{"formula": "B3-type AlN with Y at 16.7% cation-site occupancy", "case": "unstressed, disorder represented by a single Al₄₀Y₈N₄₈ quasirandom cell", "xc": "r2SCAN+rVV10", "remark": "not checked against measurements", "a-axis lattice parameter [angstrom]": 4.509}
{"formula": "a random zinc-blende In0.25Ga0.75P alloy", "xc": "r²SCAN", "a-axis lattice constant [angstrom]": 5.565, "average Ga-P nearest-neighbor distance [angstrom]": 2.375, "average In-P nearest-neighbor distance [angstrom]": 2.524}
{"formula": "AlN, layered hexagonal, buckling suppressed by constraint, In dopant on 16.7% of cation sites", "case": "wz (0001) in-plane lattice, ε∥ = +2%, 1 SQS, Al₄₀In₈N₄₈", "xc": "LDA", "remark": "not checked against measurements", "a-axis lattice parameter [angstrom]": 3.216, "lattice parameter c [angstrom]": 4.482}
{"formula": "zinc blende AlN co-doped with 12.5% Mg and 12.5% Ti on the cation sites", "case": "unstressed, disorder represented by a single Al₃₆Mg₆Ti₆N₄₈ quasirandom cell", "xc": "LDA", "remark": "not checked against measurements", "a-axis lattice parameter [angstrom]": 4.404}